DFT results

Crystal, Symmetry, System, Theory, Largest on-site spin moment [μ_B], Strain-induced change in total energy [meV atom⁻¹], ⟨σ∥⟩ (tension positive) [GPa]
cubic ZrMnF6, Fm-3m, ε_biax = -0.5% in the (001) plane, GGA-PBEsol, 4.346, 0.515, -0.969